Calculated properties

According to v2-sregTM, TaNbW₂S₈ (P-6m2) has an average DOS within approximately ±0.4 eV of the Fermi level of 0.355 states/eV per atom.
According to HSE06, the Ta_Hf defect (site 2 of 3) in Hf₃TiIn (Cmcm) (8.33% Ta) has an average DOS within approximately ±0.4 eV of the Fermi level of 0.651 states/eV per atom.
According to OFR2, the Al_Ge defect (site 2 of 2) in V₁₂SnGe₃ (Pmmm) (1 in 6) has an average DOS within approximately ±0.4 eV of the Fermi level of 1.235 states/eV per atom.
According to OFR2, a neutral Cu vacancy in AgCu2 (I4/mmm) (27-atom cell) has an average DOS within approximately ±0.4 eV of the Fermi level of 0.280 states/eV per atom.
At the PBEsol level, MgPt2 (I41/amd) shows an average DOS within approximately ±0.4 eV of the Fermi level of 0.478 states/eV per atom.
At the OFR2 level, the Pt_Rh defect in C15 LaRh₂ (Fd-3m) (1 in 16) (remark: doubtful) shows an average DOS within approximately ±0.4 eV of the Fermi level of 0.623 states/eV per atom.
According to revTPSS, La3PSe2 (P-3m1) has an average DOS within approximately ±0.4 eV of the Fermi level of 0.509 states/eV per atom.
According to r²SCAN, Zr₂CoGa₃ (P6₃/mmc) has an average DOS within approximately ±0.4 eV of the Fermi level of 0.878 states/eV per atom.